half-Heusler ScRhTe, (110) face by r2SCAN+rVV10 → surface energy γ 1.30 J m-2
Ca2AsI (R-3m), (0001) face, alternate slab termination by r²SCAN (remark: may be polar) → surface energy γ 0.83 J m-2
La2SbO2 (I4/mmm), (100) face by r²SCAN → surface energy γ 0.72 J m-2
CaMo2O4 (Fd-3m), (210) surface by r2SCAN+U+rVV10 → surface energy γ 1.84 J m-2
Ag8Ga7SbO16 (R-3m), (0001) face by r²SCAN → surface energy γ 0.38 J m-2
V20Si4C7P (Cmm2), (100) face by r²SCAN → surface energy γ 3.00 J m-2
PrSi (Pnma), (110) surface by r²SCAN → surface energy γ 1.06 J m-2
gamma-GaSe (R3m), (0001) surface by r2SCAN+rVV10 → surface energy γ 0.13 J m-2
RbIrS2 (R-3m), (10-14) surface by r²SCAN → surface energy γ 0.50 J m-2
Cu2HgGeTeS3 (Cm), (010) surface by r²SCAN → surface energy γ 0.40 J m-2
Ce5Zr3O16 (C222), (110) face by r²SCAN → surface energy γ 1.28 J m-2
tetragonal AgInSe2, (102) face by r2SCAN+rVV10 → surface energy γ 0.49 J m-2